Simulation summary

r²SCAN-D4/SMD//B3LYP-D4 run on the aqueous cleavage of the Si-N bond of Si(NH2)2(OH)-N(SiH3)2 (a cluster model of silicon nitride) by HF with H3PO4, 3 further explicit waters, etchant at 1 mol/L, its parts already together, associative path (remark: this method missed its lab check; probably overstates the barrier, as another protonated group would leave first; ωB97M-V's Si-N barriers are far below those from measured etch rates) finished: free energy of activation ΔG_act (25 °C, max. rise from reactants or any prior minimum) = 45.3 kJ/mol, log10(k_Eyring/s⁻¹) per bond at 25 °C with 1 mol/L pre-associated etchant = 4.9